DFT results

bond scission of adsorbed C₂H₅ that gives CH₃* and CH₂* on the Al-terminated (110) surface of Al₃Ta; RPBE//rev-vdW-DF2 (remark: not checked against measurements); reaction energy at infinite separation of the adsorbed species: 0.23 eV
clean ruthenium (0001) surface, reaction RuCpEt(CO)2 → Ru(C5H5)Et(CO)* + CO* (RuCpEt(CO)2 = dicarbonyl(cyclopentadienyl)(ethyl)ruthenium) at a full inhibitor layer of butanethiol (bound by BuSH → C4H9S* + ½ H2; 5.7 per nm²), less one molecule per cell,, 1.57 nm² supercell, gas pressure 10 Pa; transition-state theory on optB88-vdW//r2SCAN+rVV10 (remark: not checked against measurements; from a constrained structure, not a true saddle; the inhibitors move aside, over an unknown barrier; the top may be a constrained point on the way into the layer; with estimated vibrations); common logarithm of the forward reaction rate coefficient (per second, from the adsorbed state) at 250 °C: -2.1
monoclinic As₂Se₃ (P2₁/c, no. 14), As-site Mo, 4e Wyckoff site, 3 Se neighbours, mean distance 2.43 Å; r2SCAN+rVV10 with HSE06 band edges (remark: a lower state may be missing; less sure for a partly filled d or f shell); (+1/0) donor level above the valence band: 0.62 eV; (+1/0) donor level below the conduction band: 1.37 eV; (0/-1) acceptor level above the valence band: 1.55 eV; (0/-1) acceptor level below the conduction band: 0.45 eV
amorphous mixed oxide of indium, gallium and zinc in the atomic proportions 1:1:4, Zn atom (bonded to 4 O; 3.91 Å from the defect) at an O vacancy holding one H (charge -1; as H on metal; the missing O was bonded to 4 Zn; nearest metals Zn at 1.1 Å, Zn at 1.6 Å, Zn at 2.2 Å, Zn at 3.2 Å and Zn at 3.3 Å); HSE06 on r2SCAN geometries (remark: such values missed their lab check; a learned potential made the glass; metals trap two of the electrons, and in HSE06 such forms are almost never as stable as charge +1; includes a lasting rearrangement of the glass; the sign means little, as η is near 1); ⁶⁷Zn NQCC (C_Q): -30.9 MHz
corundum-type Ga₂O₃, interstitial Ta atom; G0W0 from r2SCAN + r2SCAN relaxation energies (remark: a lower state may be missing; spin-orbit coupling matters here, and is left out; less sure for a partly filled d or f shell; an unsure finite-size correction; the host's gap may be too narrow; not converged with the cell's size; not checked against measurements); (+5/+3) transition level above the valence band: 3.49 eV
SrTiO₃ in its perovskite form, (111) film clamped to the lattice of CaRuO3, space group P-1, pseudocubic axes a ≤ b ≤ c, single domain at 0 K and fixed strain; r2SCAN+rVV10 with PBEsol's Born charges and ε∞ (remark: this method missed its lab check; functionals disagree over twofold along one direction; omits the quantum motion that keeps real SrTiO3 non-polar); smallest principal value of the zero-frequency dielectric tensor: 187; intermediate principal value of the static permittivity tensor: 218; ε_static (largest eigenvalue): 439
CC(O)O(ads) → CO₂(ads) + C(ads) on Ir(211); harmonic transition-state theory on r2SCAN+rVV10//rev-vdW-DF2 (remark: the same calculation in rev-vdW-DF2 missed its lab check on barriers); log10 k_f(200 °C) in s⁻¹: 2.5; log10 k_f(300 °C) in s⁻¹: 4.6; log10 k_f(400 °C) in s⁻¹: 6.0; log10 k_b (s⁻¹ per site, unit coverages) at 300 °C: 3.4
zinc-blende SiGe (F-43m), P on Ge's site next to P on Si's site, an ordered alloy, charge 0, atom: Si with 1 P at 2.26 Å and 3 Ge at 2.38 to 2.42 Å, 2.3 Å from the defect; r2SCAN ΔSCF (remark: such values missed their lab check; one k-point can split like atoms by about 0.3 eV; the frozen core may make Si's shifts 10 to 20% too large); Si 2p BE shift vs. pristine crystal: 0.32 eV; initial-state Si 2p binding-energy shift with respect to the pristine crystal: 0.28 eV; final-state term of the Si 2p CLS (referenced to the defect-free bulk): 0.04 eV